* Mo(110) with one threefold-site O atom per two top-layer Mo atoms (2×1 periodicity), C atom (bonded to N and 2 C; one of 2 alike) of intact adsorbed benzotriazole, adsorbed at an areal density of 0.89/nm²: r2SCAN ΔSCF on r2SCAN+rVV10 geometries (remark: not checked against measurements) core-level C 1s binding-energy shift (relative to C bonded to N and 2 C in gaseous benzotriazole, a mean over 2 such atoms, after adding the adsorbate-free surface's work function) -0.74 eV, initial-state part of the C 1s shift (relative to C bonded to N and 2 C in gaseous benzotriazole, a mean over 2 such atoms, after adding the adsorbate-free surface's work function) 1.73 eV, final-state (screening) part of the C 1s shift (relative to C bonded to N and 2 C in gaseous benzotriazole, a mean over 2 such atoms, after adding the adsorbate-free surface's work function) -2.47 eV
* one NO molecule on free-standing monolayer 1H-MoS2 with a vacancy of one Mo and all its six S neighbours, bond-broken, chemisorbed state: r2SCAN+rVV10 (remark: one such state, which may not be the lowest) calculated Γ-point band gap (74-atom sheet supercell) 0.37 eV
* gas-phase ligand transfer Ru(CH2CHCH2)2(1,5-cod) + AlCl3 → Ru(CH2CHCH2)(1,5-cod)Cl + Al(CH2CHCH2)Cl2, cod: 1,5-cyclooctadiene: ωB97X-D3(BJ) ΔS_r(T = 298 K, P = 1 bar) 61.5 J/(mol K), reaction zero-point energy change ΔE_ZPE -8.0 kJ/mol
* adsorbed SiHBr3 on Si-terminated Mo5Si3(110): detailed balance with unit sticking on r2SCAN+rVV10//rev-vdW-DF2 (remark: the same calculation in rev-vdW-DF2 missed its lab check on binding energies) log10 of the rate constant for desorption in s⁻¹ at 200 °C 11.3, log10 of the rate constant for desorption in s⁻¹ at 300 °C 12.2, log10 of the rate constant for desorption in s⁻¹ at 400 °C 12.7
* polar o-Hf0.5Zr0.5O2 co-doped with cation-site Sc (6.25%) and anion-site Cl (3.12%), zero external stress, single Hf15Zr15Sc2O62Cl2 SQS cell, lowest-lying free (unconstrained) switching path found, 32-f.u. cell: DFT-PBEsol (remark: not checked against measurements) ferroelectric switching barrier 41.5 meV per formula unit
* substitutional nitrogen (N_O) near the interface in an amorphous HfO2-on-InGa3Zn2O8 stack, both layers amorphous, layer: amorphous InGa3Zn2O8, distance from interface 1: 0.1 Å, bonded atoms: 2 Hf + 1 In: DFT-r2SCAN (remark: one site in one model; the glass itself may hold the carrier; includes a wider rearrangement of the stack; not converged with the cell's size; the same calculation in HSE06 missed its lab check) (+5/+4) charge transition level above the VBM of amorphous InGa3Zn2O8 1.07 eV, (+4/+3) charge transition level above the VBM of amorphous InGa3Zn2O8 1.25 eV
* Pca2₁ ZrO2, +2% biaxially strained (101) film, homogeneous polarization reversal by polar/spacer layer interchange: DFT-PBEsol (remark: the same calculation in r2SCAN+rVV10 missed its lab check; real films switch at far lower fields) intrinsic coercive field for forward switching, from the steepest slope of the energy path 7.4 MV/cm, homogeneous-switching coercive field from the path's steepest slope, backward 7.3 MV/cm
* hexagonal SiC (4H, P6₃mc) with 3.0×10²¹ S atoms/cm³ occupying 6.25% of the Si positions, dopants: neutral and periodic, site: quasi-cubic, neighbors: 4 C, lattice: undoped r2SCAN, site symmetry: m, SOC: off: DFT-r2SCAN (remark: not checked against measurements; other states lie between the host-like edges) calculated ΔE_g on doping (host-like band edges) -0.063 eV
* β-gallium oxide, nitrogen replacing oxygen neighboring zinc replacing gallium, charge +2, spin 1, on the Ga site with 4 O at a mean 1.84 Å and the O site with 3 Ga at a mean 1.91 Å, about C1 symmetry, nucleus: Ga with 5 O at 1.89 to 2.04 Å, 2.44 Å from the atom with the most spin: PBEsol on HSE06 geometries (remark: the ground state is unsure; the isotropic part lacks core polarization) isotropic hyperfine parameter a(⁶⁹Ga) 9.29 MHz, dipolar hyperfine coupling T(⁶⁹Ga) (A∥ = A_iso + 2T) 4.20 MHz
* N on O's site near the interface of amorphous HfO2 on amorphous In3GaZn2O8, 2.6 Å into the amorphous In3GaZn2O8 from interface 1: DFT-r2SCAN (remark: one site in one model; a metastable level in HSE06; the glass itself may hold the carrier; includes a wider rearrangement of the stack; its depth differs with its charge; the same calculation in HSE06 missed its lab check) (+4/+3) charge transition level above the VBM of amorphous In3GaZn2O8 1.12 eV
* inward diffusion of O at the Si-terminated NiSi2(111) surface, the most weakly bound atom of an adsorbed layer of 5.9 O atoms/nm² (3 per cell), with the others left on the surface, from its most stable site on the surface to that up to 2.58 Å deep: r2SCAN+rVV10 on rescaled rev-vdW-DF2 geometries (remark: not checked against measurements; the layer reconstructs the surface, and other reconstructions may be lower; metastable, as a structure with a displaced host atom lies lower; the saddle leads to a state with a displaced host atom; not the effective barrier, as the route passes a lower minimum that would trap the atom) E_TS − E_IS without zero-point energy 1.31 eV
* second intermediate in the aqueous oxidation of the Si-Si bond of Si(OH)3-Si(GeH3)3 (a cluster model of SiGe) by peracetic acid, 3 further explicit waters, etchant at 1 mol/L, multistep oxidation; at this point: adduct: ωB97M-V/SMD//B3LYP-D4 Si-Si Wiberg bond order (bond to the leaving group) 0.82, intrinsic atomic orbital partial charge on the central silicon atom 1.55 e, IAO partial charge of the leaving silicon atom -0.13 e
* surface dissociation step SiFCH3* + * → SiCH3* + F* on Co/Si-terminated CoSi2(110): optB88-vdW//rev-vdW-DF2 (remark: not checked against measurements) ΔE_rxn (species adsorbed separately) -0.07 eV
* uncovered (110) surface of TiO2 with the rutile structure, ordered monolayer of the phosphonic acid C11H23O3P (R-PO(OH)2 → RPO3H* + H*, R = undec-10-enyl, H* on a surface anion), molecules packed at 3.49 per nm², 2 to a cell: optB88-vdW on rev-vdW-DF2 geometries (remark: this kind of calculation missed its lab check; sensitive to the slab's thickness; such changes were mostly too negative; protons moved, so the layer isn't quite the equation's product) coating-induced vacuum level shift without band bending -1.28 eV
* gas-phase protolysis MnCp2 + CH3SH → Mn(CH3S)Cp + CpH: PBE0-D3(BJ)//ωB97X-D3(BJ) (remark: the same calculation in ωB97M-V missed its lab check on activation energies; the saddle lies below the separated products; a ground state's spin is unsure) activation enthalpy at 298 K (from separated reactants, sextet path) -1.5 kJ/mol
* gas-phase dissociative ionization e⁻ + SbH2(NHtBu) → SbH2⁺ + NHtBu + 2 e⁻: ωB97M-V//ωB97X-D3(BJ) (remark: not checked against measurements) thermochemical threshold E_th(0 K) 10.95 eV